DFT results

formula	system	method	remark	(0/-1) charge transition level above the VBM of amorphous HfO2 [eV]
hydrogen interstitial close to the amorphous HfO2/amorphous SiO2 interface	site in a-HfO2 at 3.8 Å from interface no. 1, bound to 1 O in the +1 state and to 3 Hf in the -1 state	HISS	one site in one model; a metastable level in HSE06; the same calculation in HSE06 missed its lab check	2.48